DFT results

ordered CdSn0.5Si0.5As2 (space group I-42m), at 300 K / r2SCAN+rVV10 / frequency below which heat is carried in 100 nm grains (50%): 47 cm-1 / frequency below which heat is carried in 100 nm grains (90%): 110 cm-1
thiospinel ZnCo2S4, at 600 K / r2SCAN / frequency below which heat is carried in 100 nm grains (50%): 91 cm-1 / frequency below which heat is carried in 100 nm grains (90%): 236 cm-1
Al4Cr2O9 (space group P-3c1), at 300 K / r2SCAN+U / frequency below which heat is carried in 100 nm grains (50%): 163 cm-1 / frequency below which heat is carried in 100 nm grains (90%): 352 cm-1
SrWN3 (space group P1), at 300 K / r2SCAN / frequency below which heat is carried in 100 nm grains (50%): 82 cm-1 / frequency below which heat is carried in 100 nm grains (90%): 160 cm-1